PdCoSc2C (P4/mmm) was studied in r²SCAN, where its C 2p orbital occupancy per atom equals 3.5 and its C 2p-band center vs. E_F (occupied states) equals -3.82 eV.